r2SCAN predicts that Y2Cu2O5 [C2/m, No. 12] has a constant-volume specific heat (Cv, 298 K) of 0.473 kJ/(kg K). r2SCAN+U gives Sr2MnSi2O7 melilite a constant-volume specific heat (Cv, 298 K) of 0.538 kJ/(kg K). r2SCAN+rVV10 predicts that MgAl2Te4 [I-4] has a constant-volume specific heat (Cv, 298 K) of 0.275 kJ/(kg K). r2SCAN+U predicts that FeGa2(PO4)3 [C2] has a constant-volume specific heat (Cv, 298 K) of 0.600 kJ/(kg K). r2SCAN gives LaCuS2 [P2_1/c, No. 14] a constant-volume specific heat (Cv, 298 K) of 0.350 kJ/(kg K). r2SCAN+rVV10 gives Ca3Sn2S7 [P6_3, No. 173] a constant-volume specific heat (Cv, 298 K) of 0.470 kJ/(kg K). r2SCAN predicts that Mg2HgS3 [Fdd2, No. 43] has a constant-volume specific heat (Cv, 298 K) of 0.389 kJ/(kg K). r2SCAN+rVV10 predicts that BaMnSbF [P4/nmm] has a constant-volume specific heat (Cv, 298 K) of 0.285 kJ/(kg K). r2SCAN predicts that Ag2S [Cmcm, No. 63] has a constant-volume specific heat (Cv, 298 K) of 0.288 kJ/(kg K). r2SCAN predicts that Cu3PSe2S2 [Pmn2_1, No. 31] has a constant-volume specific heat (Cv, 298 K) of 0.411 kJ/(kg K). r2SCAN+rVV10 gives Sr3P2S8 [R-3c] a constant-volume specific heat (Cv, 298 K) of 0.486 kJ/(kg K). r2SCAN+rVV10 predicts that Sr2GeTe2S2 [P2_1/m, No. 11] has a constant-volume specific heat (Cv, 298 K) of 0.291 kJ/(kg K).